optB86b-vdW run on Li4FeN2 in Immm finished: density of states within about 0.2 eV of the Fermi level = 0.488 states/eV per atom, spin polarisation near the Fermi level = 36.50 %, largest spin moment on one atom = 2.104 μB
AM05 run on KAuCdTe2 in P2/c, No. 13 finished: mean electron effective mass = 0.32 electron masses
vdW-DF2 run on SiGeO4 in I-4 finished: computed smallest direct gap = 4.162 eV
HSE06 run on PbSbSe2I in C2/m, No. 12 finished: computed smallest direct gap = 1.550 eV
PBEsol run on Ag5Al6 in Immm, No. 71 finished: longest distance from Al to its first shell of neighbours = 3.313 Å
MACE-MPA-0 (machine-learned potential) run on TaPtSi in Pnma, No. 62, +0.75% biaxial strain parallel to (001) finished: energy relative to the unstrained cell = 2.015 meV/atom, mean in-plane stress, positive in tension = 2.797 GPa
PBEsol run on diiron silicide in P-3m1, No. 164, +1% biaxial strain parallel to (0001) finished: energy relative to the unstrained cell = 3.378 meV/atom, mean in-plane stress, positive in tension = 5.316 GPa
r2SCAN run on Fe2RhCo2NiGa2 in P-4m2, No. 115 finished: net magnetic moment = 1.33 μB per atom
M06-HF run on InGa2TeSe2 in P3m1, No. 156, external pressure of 0.5 GPa finished: computed smallest direct gap = 5.470 eV
PET-OMat-S (machine-learned potential) run on LaZn3Al in I4mm, No. 107 finished: bulk modulus = 67 GPa
r2SCAN run on Na2LiSbS4 in C2, No. 5 (remark: doubtful: it includes the strain energy of another functional's geometry) finished: energy relative to the I-4 order with 100% unlike pairs = 45.03 meV/atom
HSE06 run on RhAg6 in I4/mmm (remark: doubtful: it includes the strain energy of another functional's geometry) finished: formation energy = 0.10 eV per atom
SevenNet-l3i5 (machine-learned potential) run on Au6In2Sb in C2/m finished: volume = 20.4 Å³ per atom
PBEsol run on RhBiSe in P2_13, No. 198, +1% biaxial strain parallel to (111) finished: volume = 20.9 Å³ per atom
HSE06 run on Sr3Al3Si2SbO14 in P321, No. 150 finished: computed band gap = 5.99 eV
LDA run on FeIr2Ge in Fm-3m, No. 225 finished: net magnetic moment = 0.92 μB per atom